DFT results

β-Si3N4 (space group No. 176), -1.2% biaxial strain in the (0001) plane
functional: PBEsol
ε_zz (z normal to the (0001) plane): 0.546 %

La2MgIn9 (space group No. 164), +1.5% biaxial strain in the (0001) plane
functional: r2SCAN
ε_zz (z normal to the (0001) plane): -0.904 %

Mg4Zn4S5Se3 (space group No. 160), -2% biaxial strain in the (0001) plane
functional: PBEsol
ε_zz (z normal to the (0001) plane): 1.451 %

NbWS2Se2 (space group P-6m2), -1% biaxial strain in the (0001) plane
functional: PBE+D3(BJ)
ε_zz (z normal to the (0001) plane): 0.268 %

1T-TaSe2 (space group P-3m1), -3% biaxial strain in the (0001) plane
functional: PBE+D3(BJ)
ε_zz (z normal to the (0001) plane): 1.768 %

Ti3Pd3GeSi2 (space group No. 189), -1.2% biaxial strain in the (0001) plane
functional: r2SCAN
ε_zz (z normal to the (0001) plane): 1.299 %

rhombohedral LaGaO3 (space group No. 167), -1.2% biaxial strain in the (0001) plane
functional: PBE
ε_zz (z normal to the (0001) plane): 0.802 %

Mo6Cu7 (space group R-3m), +3% biaxial strain in the (0001) plane
functional: PBEsol
ε_zz (z normal to the (0001) plane): -2.136 %